monoclinic YSc2In3N6 (space group Cm), neutral Sc vacancy defect (VSc) (site 1 of 2), 24-atom supercell / PBEsol (remark: doubtful: the moment doesn't fit the electron count, so bands are partly filled on this k-mesh) / net spin moment of the cell 1.712 μB / largest spin moment on one atom 0.174 μB
tetragonal MgTiCu4 (space group P4/mmm), neutral Ti-on-Mg antisite defect (TiMg), 24-atom supercell / r2SCAN (remark: doubtful) / net spin moment of the cell 2.546 μB
dugganite-type Pb3Zn3V2TeO14, substitutional Bi on the Pb site (Bi(Pb)), substitution level 1/6 / PBEsol / net spin moment of the cell 0.917 μB / largest spin moment on one atom 0.258 μB
rhombohedral KNbO3, substitutional Ca on the Nb site (CaNb), substitution level 1/7 / PBEsol (remark: doubtful: the cell isn't fully relaxed) / net spin moment of the cell 1.032 μB / largest spin moment on one atom 0.122 μB